First-principles data

Formula; Space group; Case; Theory; Remark; Result
reaction RhCp(CO)2* → RhCp(CO)* + CO* on Rh(111) precovered with 5.7 CO per nm²; -; simulation cell of 1.57 nm² in the surface plane; harmonic transition-state theory on rev-vdW-DF2; "this method missed its lab check on clean surfaces' barriers; may be too fast, as any rise to the separated fragments isn't counted"; "log₁₀ of the forward rate constant k_f (s⁻¹) at 200 °C 12.4; log₁₀ of the forward rate constant k_f (s⁻¹) at 300 °C 12.4; log₁₀ of the forward rate constant k_f (s⁻¹) at 400 °C 12.5; base-10 logarithm of the reaction probability per incident gas molecule at 300 °C, if not blocked by the layer 0.0"
boundary diffusion of the substitutional-In/Ni-site-vacancy pair along the Σ3 (112) symmetric tilt boundary with [1-10] tilt axis in CsCl-type NiAl; -; -; DFT-r2SCAN; "not checked against measurements; a path might leave an antisite behind; a lower path may exist"; "migration barrier along [1-10] 2.62 eV; migration barrier along [11-1] 3.37 eV; minimum migration barrier over directions, relative to the bulk value -0.12 eV; migration barrier in the easiest direction minus the bulk's, plus the segregation energy -1.26 eV"
the aqueous cleavage of the Si-O bond of Si(OH)2F-OSi(OH)3 (a cluster model of SiO2) by water; -; 2 further explicit waters, in pure water, associative path; DLPNO-CCSD(T)/CBS//B3LYP-D4 plus ωB97M-V/SMD solvation; "this method missed its lab check; in ωB97M-V/SMD it lies below a neighboring minimum, so is no barrier from that side"; "free energy of the hydrogen-transfer transition state TS2 with respect to the isolated reactants at 25 °C 61.3 kJ mol⁻¹; ΔG(TS3, H transfer) vs. separated reactants at 25 °C 68.4 kJ mol⁻¹"
4H-SiC; P63mc; P on Si's site next to a vacancy of Si, on the hexagonal site of Si and the quasi-cubic site of Si, net spin 2 μB at charge -1 and 1 μB at charge -2; DD-r2SCAN; such values missed their lab check; "energy released on relaxing charge state -1 from the equilibrium geometry of charge state -2 to its own 0.35 eV; electron–phonon coupling strength (Huang–Rhys factor) in charge state -1, from the geometry of charge state -2 4.8; effective phonon energy ħΩ in charge state -1, along the -1/-2 configuration coordinate 66 meV; energy released on relaxing charge state -2 from the equilibrium geometry of charge state -1 to its own 0.36 eV; electron–phonon coupling strength (Huang–Rhys factor) in charge state -2, from the geometry of charge state -1 4.6; effective phonon energy ħΩ in charge state -2, along the -1/-2 configuration coordinate 70 meV"
clean AlN(10-10) surface; -; "surface Al atom (bonded to 3 N, and to F of the adsorbate; level with the adsorbate-free surface's top heavy atom; one of 2 alike) beside reacted XeF2 (split into Xe (on Al) and 2 × F (on Al)), 1.08 nm⁻² coverage"; r2SCAN on r2SCAN+rVV10 geometries; other products may be lower; Bader atomic charge q(Al) in the electronic ground state 2.44 e
AsGaIn≡As• near Al2O3 on As-terminated In0.5Ga0.5As(001); -; 1.3 Å into the In0.5Ga0.5As from interface 1, the upper As-terminated (001) face of In0.5Ga0.5As against Al2O3, total charge 0, reaction: among the atoms of As• + HCl, a step that breaks Al-O and Cl-H and forms As-H, Al-Cl, O-Al, O-Al, Al-O and Al-Cl; DFT-r2SCAN; "one path at one site in one model; a more direct path may be much lower; may include a change elsewhere in the stack; the start is hardly a minimum; only H's modes are counted; not checked against measurements"; "ZPE correction to E_a,fwd with ordinary hydrogen (protium) -0.079 eV; zero-point vibrational energy (ZPVE) correction to the forward barrier height, deuterium case -0.056 eV; ZPVE correction to the reverse reaction barrier with H -0.108 eV; ZPE(transition state) − ZPE(final state) for deuterium -0.077 eV; ZPE(final state) − ZPE(initial state), H isotope 0.029 eV; reaction-energy shift from zero-point motion for ²H 0.020 eV"
Ge(100)-(2×1) with one OH and one H coadsorbed on each dimer in a non-alternating arrangement along the row; -; "O atom (bonded to Mo; accepting an H bond from O; one of 2 alike) of intact adsorbed MoO2Cl2, 0.78 nm⁻² coverage"; r2SCAN on r2SCAN+rVV10 geometries; -; Bader atomic charge q(O) in the electronic ground state -0.82 e
bcc W Σ5 (210)[001] symmetrical tilt grain boundary with Mg impurity; -; solute on the W site 1.6 Å away from the interface plane, boundary area of 0.90 nm² per solute atom; DFT-r2SCAN; this method missed its lab check; E_seg vs. substitutional solute in bulk W (E_seg < 0: segregation favored) -0.70 eV
gaseous SbCl3(SMe2); -; name: trichloro(dimethyl sulfide)antimony; binary-encounter-Bethe (BEB) theory on Hartree-Fock orbitals with an ωB97M-V threshold; not checked against measurements; E(σ_max) for electron-impact ionization 68 eV
a shorted capacitor of polar (Pca21) HfO2 (001) between Mo-ended MoN(0001) electrodes; -; 8 cation planes thick, NiAs-type MoN strained to fit the film, abrupt single-domain model, polarization counted from cubic fluorite; spin-polarized r2SCAN+rVV10 on geometries relaxed without spin; "the same calculation in r2SCAN+rVV10 missed its lab check; the electrode is strained by up to 5.7%; includes any change in the interface's bonding"; ΔΦ_B for electrons (P away from electrode − P toward electrode) -0.66 eV
amorphous InGaZnO4 with 6.9 OH/nm²; -; "band of the Si-H stretch of SiH2 bonded to two O (the higher in wavenumber of 2 such; one mode per cell) at the reacting site after the step O-H* + O-SiH2(NEt2)* → (O)2SiH2* + HNEt2 (earlier: SiH2(NEt2)2 binds at O-H and loses NEt2 as HNEt2), lateral cell size 1.2 nm²"; rev-vdW-DF2; "not checked against measurements; one small patch, and a learned potential made the glass; the product may have lower forms"; infrared intensity per cell for polarization perpendicular to the surface 96 km/mol
ZrSe2-supported ZrSSe layer (Se-Zr-S bottom to top) under the AbC AbC → AbC BcA sliding transition; -; stacking sequence read from the bottom up, capital letters denote anions, lattice-matched by strain; DFT (LDA); "not checked against measurements; rough, as the gap is nearly or fully closed"; "change in the electrostatic potential discontinuity, top-side minus bottom-side vacuum -9.1 mV; magnitude of ΔP_2D/2 on switching (out-of-plane dipole per unit area) 0.040 pC/m; sliding energy barrier from AbC AbC stacking 56.45 meV per unit cell; sliding barrier per area out of AbC AbC stacking 4.807 meV/Å^2; sliding barrier starting from the AbC BcA stacking configuration 0.60 meV per unit cell; max. interlayer shear stress τ_max leaving AbC AbC stacking order 784 MPa"
Hf0.5Zr0.5O2 (polar orthorhombic, No. 29) doped with La and Mo on 12.5% and 6.25% of the cation sites respectively; -; cell and ions relaxed to zero stress, single Hf13Zr13La4Mo2O64 SQS cell, single-domain state, 1 along the long axis, 3 along P measured from the fluorite phase; DFT-PBEsol; not checked against measurements; effective thin-film piezoelectric constant d33,f, clamped in plane, along c -5.51 pm/V
the aqueous equilibrium [Ca(HSO4)(H2O)7]⁺ ⇌ [Ca(SO4)(H2O)7] + H⁺; -; ligand, in any protonation state: sulfate; ωB97M-V/C-PCM//B3LYP-D4 with no outer waters and a literature proton hydration energy; the same calculation in ωB97M-V/SMD missed its lab check; pK_a at 25 °C -0.2
amorphous In-Ga-Zn oxide (In:Ga:Zn = 5:1:6); -; O atom (bonded to 3 In and 1 Zn at 2.03 to 2.21 Å), defect-free, quenched sample 5; DFT-r2SCAN; "such values missed their lab check; a learned potential made the glass"; "¹⁷O C_Q -2.22 MHz; electric-field-gradient (EFG) asymmetry η 0.26"
amorphous Hf2Si2O5N2; -; reaction Hf-O + NH3 → Hf-NH2 + H-O of one molecule with one Hf-O bond, at one 2.03 Å bond picked as typical, with the attacked Hf bonded to 5 O and 1 N, and the leaving O to 1 Si and 2 Hf at angles of 84° and 131° to the bond; PBE0-D3(BJ) on r2SCAN+rVV10 geometries; "a learned potential made the glass; the attacked bond doesn't fully break"; "calculated E_g(Γ) at the transition state 5.23 eV; calculated Γ-point band gap of the product supercell 5.23 eV"